Compound & Symmetry & Method & Result \\
\hline
In$_3$Ag$_2$RhY$_3$ & P$\bar{6}$2m, No. 189 & DFT (r2SCAN) & resistivity times mean free path along worst axis 32.6 ×10⁻¹⁶ Ω m² \\
Cu$_8$MgY$_3$ & R3m, No. 160 & DFT (r2SCAN) & resistivity times mean free path along worst axis 18.0 ×10⁻¹⁶ Ω m² \\
Pr$_5$Si$_4$ & P4$_1$2$_1$2, No. 92 & DFT (r2SCAN) & resistivity times mean free path along worst axis 53.4 ×10⁻¹⁶ Ω m²; spin polarisation of current 38 % \\
InZn$_2$Pd$_5$Ca$_2$ & P4/mbm, No. 127 & DFT (r2SCAN) & resistivity times mean free path along worst axis 25.9 ×10⁻¹⁶ Ω m² \\
MgHfNb2N4 & P2/m & DFT (r2SCAN) & resistivity times mean free path along worst axis 22.5 ×10⁻¹⁶ Ω m² \\
VIrAgO$_6$ & P$\bar{3}$1c, No. 163 & DFT (r2SCAN) & resistivity times mean free path along worst axis 131 ×10⁻¹⁶ Ω m² \\
Ba2AuIn & P21/m & DFT (r2SCAN) & resistivity times mean free path along worst axis 206 ×10⁻¹⁶ Ω m² \\
CaPd9Sb2 & P4/mmm & DFT (r2SCAN) & resistivity times mean free path along worst axis 30.0 ×10⁻¹⁶ Ω m² \\